When Ca on Al's site next to a vacancy of Al in α-Al2O3 (space group R-3c) (charge -3, spin 1/2, about C1 symmetry, nucleus: Al with 6 O at 1.83 to 1.97 Å, part of the defect, 3.7 Å from the atom with the most spin) is calculated with HSE (remark: the isotropic part lacks core polarization), the isotropic hyperfine parameter a for ²⁷Al is -0.06 MHz and the b(²⁷Al) = (A$_∥$ − A$_{iso}$)/2 is 0.33 MHz.

We ran HSE on a hafnium atom occupying an aluminum lattice site complexed with a zirconium atom occupying an aluminum lattice site in wurtzite aluminum nitride (space group P6$_3$mc) (charge +1, spin 1/2, about C1 symmetry, nucleus: Al with 4 N at 1.86 to 1.90 Å, 5.4 Å from the atom with the most spin) (remark: the isotropic part lacks core polarization) and found that its isotropic hyperfine parameter a for ²⁷Al is 15.9 MHz and its b(²⁷Al) = (A$_∥$ − A$_{iso}$)/2 is 0.84 MHz.